With HSE06 on r²SCAN geometries, we obtain for an O atom (bonded to 2 In and 2 Zn; 2.73 Å from the defect) at an O vacancy holding one H (charge -1; as H on metal; the missing O was bonded to 1 In, 1 Ga and 1 Zn; nearest metals Ga at 2.0 Å, In at 2.1 Å, Zn at 2.4 Å, In at 3.2 Å and Zn at 3.5 Å) in amorphous phase of In-Ga-Zn-O with 1:1:4 cation stoichiometry (remark: such values missed their lab check; a learned potential made the glass; it may ionize in a larger cell; metals trap two of the electrons, and in HSE06 such forms are almost never as stable as charge +1) a quadrupole coupling C_Q of ¹⁷O of 3.66 MHz.
With DFT-r2SCAN, we obtain for an O atom (bonded to 1 In, 1 Ga and 2 Zn; 3.96 Å from the defect) at interstitial H (charge +1; as a hydroxyl; nearest metals Ga at 2.4 Å, Ga at 2.5 Å, Zn at 2.7 Å, Ga at 3.0 Å and Ga at 3.1 Å) in glassy InGaZnO4 (remark: such values missed their lab check; a learned potential made the glass) a quadrupole coupling C_Q of ¹⁷O of 3.08 MHz and a field-gradient asymmetry η of 0.17.
Calculations on cation-deficient wurtzite AlN with 2.08% of cation sites vacant to compensate Hf on 6.25% of cation sites ((0001) film, -1% biaxial strain, one Al44Hf3N48 SQS, single-domain) with DFT (LDA) (remark: not checked against measurements) yield an elastic constant C11 of 374 GPa, an elastic constant C12 of 156 GPa, an elastic constant C13 of 117 GPa, an elastic constant C33 of 341 GPa and an elastic constant C44 of 100 GPa.
With transition-state theory on optB88-vdW//r²SCAN+rVV10, we obtain for pentakis(dimethylamido)tantalum adsorbed on methylated amorphous SiO2 (a model of SiOCH), with 2.8 Si-CH3 and 1.4 OH per nm² (1.45 nm² cell) (remark: not checked against measurements; one patch of a glass that a learned potential made; the slab may have a lower form) a Arrhenius activation energy of molecular desorption (250 °C) of 1.10 eV, a log10 of the rate constant of molecular desorption in s⁻¹ (150 °C) of 6.5, a log10 of the rate constant of molecular desorption in s⁻¹ (250 °C) of 9.0, a log10 of the rate constant of molecular desorption in s⁻¹ (350 °C) of 10.7 and a log10 of the rate constant of molecular desorption in s⁻¹ (450 °C) of 11.9.